{"formula": "the reaction SiH3Cl* → SiH3* + Cl* on Ru/Si-terminated CsCl-type RuSi(110) precovered with 12.3 F per nm²", "case": "0.97 nm² cell", "xc": "optB88-vdW//rev-vdW-DF2", "remark": "the same calculation in rev-vdW-DF2 missed its lab check on clean surfaces' barriers; the layer has a lower arrangement that the search missed; the barrier may be far too high, as the path may not begin at the reactant's lowest pose; the surface itself rearranges; counts from the reactant's rearranged layer; the top may be too high, as its layer is in a higher form than the reactant's; may include a further rebuilding of the surface; only an estimate, as no saddle converged; it binds differently on the clean surface", "change in transition-state energy from the clean surface, with both energies relative to the gas [eV]": 1.72}
{"formula": "reaction Al(CH3)3* → Al(CH3)2* + CH3* on Rh(111) precovered with 1.3 hfac per nm²", "case": "1.57 nm² cell, hfac: hexafluoroacetylacetonate", "xc": "RPBE//rev-vdW-DF2", "remark": "the clean surface's cell may differ in width", "change in transition-state energy from the clean surface, with both energies relative to the gas [eV]": 0.15}
{"formula": "reaction Ru(cymene)(chd)* → Ru(cyclo[CH2CHCHCHCHCH])(cymene)* + H* on Ru(10-15) precovered with 5.9 O per nm²", "case": "1.69 nm² cell, chd: 1,3-cyclohexadiene, cymene: p-cymene", "xc": "RPBE//rev-vdW-DF2", "remark": "the barrier may be far too high, as the path may not begin at the reactant's lowest pose; the layer rearranges into a higher form than its reference, and a lower one may exist; the search may have missed a lower arrangement of the layer; it binds differently on the clean surface", "change in transition-state energy from the clean surface, with both energies relative to the gas [eV]": 3.15}
{"formula": "the reaction Ru(Me-amd)2(CO)2* → Ru(Me-amd)(CO)2* + Me-amd* on Al-terminated RuAl(100) precovered with 4.3 C2H5 per nm²", "case": "1.61 nm² cell, Me-amd: N,N'-dimethylacetamidinate", "xc": "r2SCAN+rVV10//rev-vdW-DF2", "remark": "the same calculation in rev-vdW-DF2 missed its lab check on clean surfaces' barriers; the barrier may be too high, as the path starts above the reactants' lowest state; only an estimate, as no saddle converged; it binds differently on the clean surface; the clean surface's value is doubtful", "change in transition-state energy from the clean surface, with both energies relative to the gas [eV]": 1.89}